Q: What does r²SCAN give for Zr₄YN₄ (space group I4/m, tetragonal)?
A: The elongation of the Wulff shape is 1.05, the flatness of the equilibrium crystal shape is 1, the surface area fraction of the dominant form on the equilibrium crystal shape is 58 %, the weighted surface energy γ̄ (Wulff shape) is 1.52 J/m², the formation energy of a 5-nanometer particle is -1.542 eV per atom and the Wulff shape sphericity Ψ is 0.83.

Task: estimate the r2SCAN, against HSE06's band edges result for a Cr-on-Al substitution (CrAl) in Al₂Ag₂Se₃S (space group C2, monoclinic).
Answer: donor energy level below the bottom of the conduction band 1.76 eV, acceptor transition level relative to the valence band maximum 1.67 eV and deepest defect level measured from the nearest band edge 0.83 eV

Q: What does r²SCAN give for a (011̄2) slab of Zn₁₆AuDy₂ (space group R3m, rhombohedral)?
A: The surface energy is 1.27 J/m².

Task: estimate the HSE result for MnHg₃Ag₈Ge₄O₁₆ (space group Imm2, orthorhombic).
Answer: calculated bandgap 0.00 eV

Task: estimate the r²SCAN result for CdSr₄O₅ (space group I4/m, tetragonal).
Answer: density 5.54 g/cm^3, decomposition energy (negative if stable) 19 meV per atom and cohesive energy E_c 4.86 eV per atom

Task: estimate the r²SCAN result for a (001) slab of triclinic WO₃.
Answer: ionization potential (IP) 8.11 eV

Q: What does r²SCAN give for Al₃TaZr₄ (space group I4/mcm, tetragonal)?
A: The magnetic moment per atom is 0.00 Bohr magnetons per atom.

Q: What does r²SCAN give for Mo₂Dy₅O₁₂ (space group C2/m, monoclinic)?
A: The elongation of the Wulff shape is 1.28, the flatness of the equilibrium crystal shape is 1.21, the surface area fraction of the dominant form on the equilibrium crystal shape is 53 %, the weighted surface energy γ̄ (Wulff shape) is 1.24 J/m², the formation energy of a 5-nanometer particle is -3.245 eV per atom and the Wulff shape sphericity Ψ is 0.89.

Task: estimate the r2SCANh result for Ta₈Zn₁₅PbN₂₄ (space group P1, triclinic).
Answer: ΔE_f -0.65 eV per atom

Task: estimate the r2SCAN+U result for Ni2Mo3O8 (space group P63mc).
Answer: elastic shear modulus 63 GPa and Young's modulus (Y) 170 GPa

Task: estimate the r2SCAN, initial state alone result for Ti₄ZrN₆ (space group Cmcm, orthorhombic) (element: N).
Answer: mean N 1s core-electron binding energy (CEBE) neglecting final-state effects 396.39 eV and span of 1s core-level energies over all nitrogen sites without final-state effects 1.08 eV

Task: estimate the DD-r2SCANH with spin-orbit coupling result for Cd₂Cs₂Te₂S (space group C2/m, monoclinic).
Answer: E_g^dir − E_g (DD-r2SCANH) 0.00 eV

Task: estimate the GGA-PBEsol result for W₂Si (space group Fddd, orthorhombic).
Answer: bulk modulus B_0 297 GPa

Q: What does r2SCAN+rVV10 give for RbAuBi2 (space group P2/m)?
A: The elastic shear modulus is 9 GPa and the Young's modulus (Y) is 23 GPa.

Q: What does r²SCAN give for interstitial H in Zr3GaC (space group Cmcm)?
A: The single-atom hydrogen binding energy in the host is 1.04 eV, the change in cell volume induced by one extra hydrogen atom is 0.6 Å3 and the ΔM_tot of the cell on adding one H atom is 0.00 Bohr magnetons.

Q: What does r²SCAN give for AlCaSiO₄F (space group C2/c, monoclinic)?
A: The density is 3.44 g/cm^3, the decomposition energy (negative if stable) is -1 meV per atom and the cohesive energy E_c is 6.26 eV per atom.